DFT results

Formula; Symmetry; Case; measured; Method; Remark; Result
TiVSi2; No. 71; +3% axial strain along [001] at fixed cross-section; -; PW91; -; "density of electronic states g(E) within roughly 0.2 eV on either side of the Fermi level 0.663 states/eV per atom; ⟨v_F⟩ 3.951 10⁵ m/s"
NbMoN2; No. 44; -; -; r2SCAN+rVV10; -; density of electronic states g(E) within roughly 0.2 eV on either side of the Fermi level 0.361 states/eV per atom
purple plague (AuAl2); -; -; -; PBE; -; "density of electronic states g(E) within roughly 0.2 eV on either side of the Fermi level 0.306 states/eV per atom; ⟨v_F⟩ 11.01 10⁵ m/s; shear modulus (VRH average) 38.13 GPa; Young's modulus (Voigt–Reuss–Hill average) 102.0 GPa; second-order elastic constant C11 139.2 GPa; second-order elastic constant C12 87.22 GPa"
WMo2Ni2; No. 12; +2% uniaxial deformation along [100]; -; PBE; -; "density of electronic states g(E) within roughly 0.2 eV on either side of the Fermi level 0.755 states/eV per atom; elastic strain energy 5.145 meV per atom; stress along the uniaxial loading direction (positive for tension) 5.742 GPa"
CuSn4; No. 68; +3% biaxial (010) strain at constant perpendicular cell length; -; r²SCAN; doubtful; "density of electronic states g(E) within roughly 0.2 eV on either side of the Fermi level 0.449 states/eV per atom; elastic strain energy 18.96 meV per atom"
Zr6MnTe2; No. 189; -; -; r²SCAN; -; "density of electronic states g(E) within roughly 0.2 eV on either side of the Fermi level 0.586 states/eV per atom; DOS spin polarization near E_F -7.57 %; maximum spin magnetic moment on a single atom 2.515 Bohr magnetons"
NbW; No. 129; -; -; rSCAN; -; density of electronic states g(E) within roughly 0.2 eV on either side of the Fermi level 0.642 states/eV per atom
PtSn2; No. 225; in the PtGa2 lattice; -; LDA; -; "density of electronic states g(E) within roughly 0.2 eV on either side of the Fermi level 0.285 states/eV per atom; ⟨v_F⟩ 8.264 10⁵ m/s"
TiZrPTe2; -; sheet; -; PBEsol; -; density of electronic states g(E) within roughly 0.2 eV on either side of the Fermi level 0.464 states/eV per atom
cubic SrVO3; Pm-3m; -; -; PBE; -; density of electronic states g(E) within roughly 0.2 eV on either side of the Fermi level 0.339 states/eV per atom
ZrWSi2; No. 47; pressurized to 6 GPa; -; PBEsol; -; "density of electronic states g(E) within roughly 0.2 eV on either side of the Fermi level 0.549 states/eV per atom; ⟨v_F⟩ 5.476 10⁵ m/s"
L10-ordered MnGa; -; +1.5% biaxial (001) strain at constant perpendicular cell length; -; LDA; -; "density of electronic states g(E) within roughly 0.2 eV on either side of the Fermi level 0.502 states/eV per atom; ⟨v_F⟩ 4.873 10⁵ m/s; DOS spin polarization near E_F -30.41 %; maximum spin magnetic moment on a single atom 2.725 Bohr magnetons"
rock-salt SnP; No. 225; -; -; PW91; -; "density of electronic states g(E) within roughly 0.2 eV on either side of the Fermi level 0.326 states/eV per atom; ⟨v_F⟩ 13.70 10⁵ m/s"
C54-TiSi2; -; -1% uniaxial deformation along [010]; -; LDA; -; "density of electronic states g(E) within roughly 0.2 eV on either side of the Fermi level 0.367 states/eV per atom; elastic strain energy 1.515 meV per atom; stress along the uniaxial loading direction (positive for tension) -3.557 GPa"
Ti; Fm-3m; -; "Ti (P63/mmc): Young's modulus 115.7 GPa (isotropic); Ti (α (hcp), P63/mmc): shear modulus 45.6 GPa (293 K)"; LDA; -; "density of electronic states g(E) within roughly 0.2 eV on either side of the Fermi level 1.595 states/eV per atom; ⟨v_F⟩ 3.746 10⁵ m/s; shear modulus (VRH average) 33.31 GPa; Young's modulus (Voigt–Reuss–Hill average) 91.57 GPa; second-order elastic constant C11 141.0 GPa; second-order elastic constant C12 111.8 GPa"
Ta3S4; No. 12; +1% uniaxial deformation along [100]; -; PBE; -; "density of electronic states g(E) within roughly 0.2 eV on either side of the Fermi level 0.407 states/eV per atom; elastic strain energy 0.727 meV per atom; stress along the uniaxial loading direction (positive for tension) 1.364 GPa"